According to MACE-MPA-0 (machine-learned potential), Cs8N2BrCl in F-43m has a maximum zone-centre phonon frequency ω_max of the modelled cell of 278.4 cm^-1.
According to HSE06@PBE, a (11-20) slab of ZnSiN2 in P3m1 (t_film = 4.6 Å) has an ionization potential (IP) of 6.56 eV.